Simulation summary

According to r²SCAN ΔSCF on r²SCAN+rVV10 geometries, a C atom (bonded to 3 H and C; one of 6 alike) of intact adsorbed Mo(NtBu)2(NMe2)2 on amorphous SiO2 with 4.1 F atoms/nm² (adsorbate coverage of 0.69 per nm²) (remark: not checked against measurements; one small patch, and a learned potential made the glass; the surface is metastable, as it has a lower form) has a core-level C 1s binding-energy shift (relative to C bonded to 3 H and C in gaseous Mo(NtBu)2(NMe2)2) of 0.77 eV, an initial-state part of the C 1s shift (relative to C bonded to 3 H and C in gaseous Mo(NtBu)2(NMe2)2) of 1.23 eV and a final-state (screening) part of the C 1s shift (relative to C bonded to 3 H and C in gaseous Mo(NtBu)2(NMe2)2) of -0.46 eV.
At the r²SCAN on HSE06 geometries level, a pair made of a substitutional Mg impurity at the Si site and an interstitial F atom in 4H-silicon carbide (4H polytype, charge 0, spin 1/2, on the quasi-cubic site of Si, about Cs symmetry, nucleus: C with 3 Si at 1.81 to 1.83 Å and 1 Mg at 2.02 Å, 3.61 Å from the atom with the most spin, mean of 2 alike) shows a ∫(ρ↑ − ρ↓) dV over the atom's Voronoi cell of 0.041 electrons.
At the rev-vdW-DF2 level, the reaction Rh(acac)(cod)* → Rh(cod)* + acac* on Rh(111) precovered with 5.7 CO per nm² (1.57 nm² cell, acac: acetylacetonate, cod: 1,5-cyclooctadiene) (remark: this method missed its lab check on clean surfaces' barriers; DFT didn't follow the whole path) shows an activation barrier relative to the adsorbed reactant of 0.42 eV and an E_TS − E(gas-phase reactant) of -2.43 eV.
According to r²SCAN+rVV10 on r²SCAN geometries, (0001) cleavage through a layer of substitutional Ta on Ru sites in ruthenium in P63/mmc, No. 194 (1 Ta per 3 primitive in-plane unit cells (planar density 5.26 × 10¹⁴ cm⁻²), electrically neutral cell, fracture plane between layers initially 2.13 Å apart) (remark: not checked against measurements) has a relaxed work of separation W_sep (both surfaces combined) of 6.27 J/m2.
At the rev-vdW-DF2//r²SCAN+rVV10 level, C2H6 adsorbed on GaN(0001), with OH on three in four of the top Ga atoms and H2O on the rest (coverage 0.95 per nm², intact) (remark: not checked against measurements; the slab has an unscreened polarization field; the surface is metastable, as it has a lower form) shows an adsorption energy (negative if bound) of -0.19 eV.
According to r2SCAN, a pair made of a substitutional Ti impurity at the Hf site and an interstitial N atom in monoclinic hafnium oxide in P21/c, No. 14 (total spin moment of 0 μB in the -1 charge state and 1 μB in the -2 charge state, with a metastable structure in the -2 charge state) (remark: one charge is never the lowest (negative U); one vibration describes it poorly; the host also self-traps holes; such barriers missed their lab check, and real ones can be far lower) has an activation barrier for capture of a hole at charge -2, Marcus model of 2.07 eV.
At the r2SCAN level, Y-on-Al substitutional defect near the amorphous Al2O3/amorphous InGaZnO4 heterointerface (at a depth of 0.5 Å in amorphous InGaZnO4 from interface 2, 4-fold coordinated by O) (remark: one site in one model; shallow levels aren't counted; includes a wider rearrangement of the stack) shows a lowest-formation-energy charge state across the whole amorphous InGaZnO4 band gap of 0.00 e.
At the PBEsol ΔSCF on r²SCAN geometries level, a pair made of a substitutional Hf impurity at the Si site and a substitutional P impurity at the Si site in β-silicon nitride (charge -1, atom: P with 3 N at 1.62 to 1.71 Å and 2 Si at 2.47 Å, part of the defect) (remark: such values missed their lab check, which had only other elements) shows a P 2p BE shift referenced to the phosphorus-on-silicon defect with charge +1 of -3.51 eV.